Calculated properties

[HSE06-D3//r2SCAN+rVV10] WF6 adsorbate on a hydroxylated In2O3(111) surface (bixbyite structure) with a bridging OH coverage of 3.4 per nm², non-dissociative adsorption, θ = 0.56 nm⁻² (remark: not checked against measurements; at best metastable, as a reacted form is lower in r2SCAN+rVV10; a bond of the surface opens): adsorption energy E_ads (negative = exothermic) = -1.96 eV
[optB88-vdW//rev-vdW-DF2] AlHBr2 adsorbed on Mo(110) (remark: the same calculation in rev-vdW-DF2 missed its lab check; some starts fell apart, so it may be short-lived): E_ads (negative if bound) = -2.86 eV, formation energy w.r.t. Al(s) + HBr(g) + H2(g) = -4.74 eV